According to PBEsol ΔSCF on r2SCAN geometries, interstitial H next to interstitial H in wurtzite AlN (space group P63mc) (charge 0, atom: Al with 1 H at 1.85 Å and 4 N at 1.88 to 1.93 Å, 1.8 Å from the defect) (remark: such values missed their lab check, which had only other elements) has an Al 2p binding energy shift with respect to the pristine bulk of 0.16 eV.
At the HSE06 ΔSCF on r2SCAN geometries level, a vacancy of O next to a vacancy of O in α-Al2O3 (space group R-3c) (charge +2, atom: Al with 4 O at 1.82 to 1.96 Å, 1.9 Å from the defect) (remark: such values missed their lab check, which had only other elements) shows an Al 2p binding energy shift with respect to the pristine bulk of 0.14 eV.
At the PBEsol ΔSCF on HSE06 geometries level, an Al atom (bonded to 1 F at 1.74 Å, 3 O at 1.76 to 2.09 Å and 1 Si at 2.40 Å; bonded to the added F; 2.2 Å into the amorphous Al2O3 from the interface) at an O vacancy with added F (charge -1; 1.1 Å into the amorphous Al2O3 from the interface) in a stack of a-Al2O3 on a-SiO2 (remark: atoms' shifts narrowly missed their lab check; one small model of the interface; atoms move off their sites; the frozen core made Al's shifts 12% off in test molecules) shows an Al 2p core-level shift relative to the same atom in the defect-free structure of -0.61 eV, an initial-state part of the defect-induced Al 2p BE shift (same atom, with vs. without the defect) of -0.25 eV and a final-state term of ΔE_B(Al 2p) relative to the same atom in the defect-free model of -0.36 eV.
According to r2SCAN ΔSCF on HSE06 geometries, an Al atom (bonded to 4 O at 1.81 to 1.95 Å and 1 N at 1.95 Å; 1.0 Å into the amorphous Al2O3 from the interface at the N face (000-1) of Al0.25Ga0.75N) in a stack of Al2O3 on (0001) Al0.25Ga0.75N (remark: atoms' shifts narrowly missed their lab check; one small model of the interface; the glass has partly ordered; the frozen core made Al's shifts 12% off in test molecules; includes this model's interface dipole) has an Al 2p binding energy shift relative to the average inside the Al0.25Ga0.75N layer of 1.31 eV.
According to r2SCAN ΔSCF, an interstitial H atom (H_i) in zinc-blende AlAs (space group No. 216) (charge +1, atom: Al with 1 H at 1.84 Å and 3 As at 2.40 Å, 1.8 Å from the defect) (remark: such values missed their lab check, which had only other elements) has an Al 2p binding energy shift with respect to the pristine bulk of 0.82 eV, an initial-state contribution to the Al 2p core-level shift relative to the perfect crystal of 0.80 eV and a final-state contribution to the Al 2p core-level shift relative to the perfect crystal of 0.02 eV.
According to PBEsol ΔSCF on r2SCAN geometries, Al on Ga's site next to F on O's site in beta-Ga2O3 (space group C2/m) (charge +1, on the Ga site with 6 O at 1.94 to 2.07 Å and the O site with 3 Ga at 1.84 to 1.94 Å, atom: Al with 5 O at 1.85 to 1.98 Å and 1 F at 2.02 Å, part of the defect) (remark: such values missed their lab check, which had only other elements) has an Al 2p core-level binding energy shift relative to substitutional Al on the Ga site in charge state 0 of 0.74 eV.
According to r2SCAN ΔSCF, an Al atom (bonded to 4 O at 1.86 to 1.99 Å and 1 N at 1.92 Å; 2.1 Å into the amorphous Al2O3 from the electrode's outer plane) in a stack of amorphous Al2O3 film with TiN(001) top and bottom electrodes (remark: atoms' shifts narrowly missed their lab check; one small model of the interface; the stack has a lower, rebuilt form; the shift's zero is unsure by a few tenths of an eV; the frozen core made Al's shifts 12% off in test molecules) has an aluminum 2p binding energy minus its average over the amorphous Al2O3 region 3 to 5.5 Å away from the metal of -0.23 eV.
At the HSE06 ΔSCF level, an Al atom (bonded to 6 O at 1.81 to 2.14 Å; 1.9 Å into the amorphous Al2O3 from the interface at the Si face (0001) of 4H-SiC) in a stack of Al2O3 on 4H-SiC(0001) (remark: atoms' shifts narrowly missed their lab check; one small model of the interface; the frozen core made Al's shifts 12% off in test molecules) shows an Al 2p binding energy shift relative to the average inside the amorphous Al2O3 of -0.91 eV.